{"formula": "CoCu3Sn4", "sg": "P-3m1, no. 164", "xc": "r²SCAN", "bulk modulus [GPa]": 100}
{"formula": "FeCo6Ge", "sg": "P-6m2", "xc": "GGA-PBEsol", "lattice constant a [Å]": 4.963, "lattice constant c [Å]": 4.012, "density [g/cm³]": 9.352, "mean distance to the nearest neighbour [Å]": 2.464}
{"formula": "BaPdZn3", "sg": "Pm-3m", "xc": "HSE", "density of states within about 0.2 eV of the Fermi level [states/eV per atom]": 0.337, "shear modulus (Hill average) [GPa]": 22.35, "Young's modulus (Hill average) [GPa]": 58.99, "elastic constant C11 [GPa]": 139.6, "elastic constant C12 [GPa]": 11.92, "elastic constant C44 [GPa]": 9.03}
{"formula": "ordered Hf2In0.5Ga0.5", "sg": "C2/m, no. 12", "case": "on the lattice of Ti4InGa", "xc": "TM", "theoretical band gap [eV]": 0.0}
{"formula": "CsRbBi2O5", "sg": "P1", "xc": "GGA-PBEsol", "formation energy [eV/atom]": -1.3}
{"formula": "manganese aluminum", "sg": "Pm-3m, no. 221", "case": "spins tetrahedral", "xc": "HSE", "remark": "doubtful: it includes the strain energy of another functional's geometry", "energy relative to the parallel start [meV per Mn atom]": 59.67}
{"formula": "KHgO", "sg": "C2/m, no. 12", "xc": "r²SCAN", "volume [Å³/atom]": 25}
{"formula": "Ba3In2O6", "sg": "I4/mmm, no. 139", "case": "-0.8% biaxial strain in the (001) plane", "xc": "SCAN", "energy relative to the unstrained cell [meV/atom]": 1.974, "mean in-plane stress, positive in tension [GPa]": -1.885}
{"formula": "Ti5Ga", "sg": "Cmmm, no. 65", "case": "on the lattice of Ti5Sn", "xc": "DFT-LDA", "density of states within about 0.2 eV of the Fermi level [states/eV per atom]": 1.454}
{"formula": "Mo2VS4Se2", "sg": "P3m1", "xc": "rev-vdW-DF2", "density of states within about 0.2 eV of the Fermi level [states/eV per atom]": 0.200, "spin polarisation near the Fermi level [%]": 7.35, "largest spin moment on one atom [μB]": 0.727}
{"formula": "Be3ZnTe3S", "sg": "Imm2, no. 44", "case": "Cm order with 42% unlike pairs", "xc": "PBEsol+D3(BJ)", "theoretical band gap [eV]": 1.8}
{"formula": "Cr7Si", "sg": "I4/mmm", "xc": "SOGGA11", "density of states within about 0.2 eV of the Fermi level [states/eV per atom]": 0.666}
{"formula": "HfNb5VN7", "sg": "I4mm, no. 107", "xc": "GGA-PBEsol", "density of states within about 0.4 eV of the Fermi level [states/eV per atom]": 0.456, "spin polarisation near the Fermi level [%]": 3.64, "largest spin moment on one atom [μB]": 0.566}
{"formula": "antimony trioxide", "sg": "P-42_1c, no. 114", "xc": "GGA-PBEsol", "mean electron effective mass [m_e]": 0.30}
{"formula": "In4AlN4As", "sg": "R3m, no. 160", "case": "+2.4% uniaxial strain along [0001]", "xc": "r²SCAN", "mean transverse strain [%]": -0.598}
{"formula": "AuCuFe2O4", "sg": "P-6m2", "case": "+1.2% biaxial strain in the (0001) plane", "xc": "r²SCAN", "strain normal to the (0001) plane [%]": -0.641}
{"formula": "ordered MgS0.25Se0.75", "sg": "Amm2, no. 38", "case": "+3.6% biaxial strain in the (001) plane", "xc": "GGA-PBEsol", "volume [Å³/atom]": 26}
{"formula": "LaAlTiO5", "sg": "C2/c, no. 15", "case": "+3% biaxial strain in the (001) plane", "xc": "HSE", "remark": "doubtful: two programs disagree under PBEsol", "mean electron effective mass [m_e]": 1.16}
{"formula": "MgMnCoPt", "sg": "P-43m", "xc": "BEEF-vdW", "net magnetic moment [μB/atom]": 1.1}
{"formula": "La3LuTe2SeS", "sg": "Pm, no. 6", "xc": "r²SCAN", "density of states within about 0.2 eV of the Fermi level [states/eV per atom]": 0.357}
{"formula": "TaAu5", "sg": "P4/mmm, no. 123", "xc": "DFT-LDA", "density of states within about 0.2 eV of the Fermi level [states/eV per atom]": 0.457}
{"formula": "Ga3Al3P4Sb2", "sg": "P3m1, no. 156", "case": "on the lattice of Ga3Al3P4As2", "xc": "GGA-PBEsol", "remark": "doubtful: the gap is so narrow that the bands may be crossed or inverted", "theoretical smallest direct gap [eV]": 0.045}
{"formula": "Al3N2As", "sg": "R32, no. 155", "xc": "rVV10", "lowest optical phonon at the zone centre (negative if imaginary) [cm⁻¹]": 16.12}
{"formula": "CuBiO2", "sg": "P63/mmc", "xc": "N12-SX", "theoretical smallest direct gap [eV]": 2.889}
{"formula": "Hg2Mg5S4Se3", "sg": "R3m, no. 160", "case": "+1.5% biaxial strain in the (11-20) plane", "xc": "r²SCAN", "volume [Å³/atom]": 25}
{"formula": "KSmO2", "sg": "R-3m, no. 166", "case": "+0.75% uniaxial strain along [11-20]", "xc": "HSE", "net magnetic moment [μB/atom]": 1.2}
{"formula": "WCo3Al2", "sg": "P4/mmm, no. 123", "xc": "GGA-PBEsol", "reflectance at 589 nm [%]": 56.34, "refractive index at 589 nm": 3.294, "refractive index at 193 nm": 1.673, "extinction coefficient at 193 nm": 2.424}
{"formula": "CClAs", "sg": "I4mm, no. 107", "case": "at 1.5 GPa", "xc": "MS2", "remark": "doubtful", "hole mass (harmonic mean over directions) [m_e]": 1.098}
{"formula": "Lu2Cu2SrPbS6", "sg": "Amm2", "case": "+1.5% uniaxial strain along [100]", "xc": "WC", "theoretical band gap [eV]": 1.5}
{"formula": "MgSc2SnO6", "sg": "P-3m1", "xc": "r2SCAN+D3(BJ)", "volume [Å³/atom]": 12}
{"formula": "La3Sb2Te", "sg": "P63/mmc", "xc": "r²SCAN", "volume [Å³/atom]": 35}
{"formula": "WAl3", "sg": "I4/mmm, no. 139", "xc": "r²SCAN", "remark": "without LO-TO splitting", "highest zone-center phonon frequency [cm-1]": 384}